{"formula": "Hf (hafnium metal)", "sg": "P6₃/mmc", "case": "Sb solute", "xc": "optB86b-vdW on r2SCAN geometries", "remark": "the same calculation in r2SCAN missed its lab check on differences between solutes", "activation energy for vacancy-mediated diffusion at equilibrium, referenced to the most stable site [eV]": 3.00}
{"formula": "Os (osmium)", "sg": "P6₃/mmc", "case": "Li solute", "xc": "optB86b-vdW on r2SCAN geometries", "remark": "the same calculation in r2SCAN missed its lab check on differences between solutes", "activation energy for vacancy-mediated diffusion at equilibrium, referenced to the most stable site [eV]": 5.76}
{"formula": "W", "sg": "Pm-3n", "case": "dissolved Sc", "xc": "DFT (r2SCAN)", "remark": "this method missed its lab check on differences between solutes", "activation energy for vacancy-mediated diffusion at equilibrium, referenced to the most stable site [eV]": 6.67}
{"formula": "Ir", "sg": "Fm-3m", "case": "dissolved Ca", "xc": "optB86b-vdW on r2SCAN geometries", "remark": "the same calculation in r2SCAN missed its lab check on differences between solutes", "activation energy for vacancy-mediated diffusion at equilibrium, referenced to the most stable site [eV]": 3.87}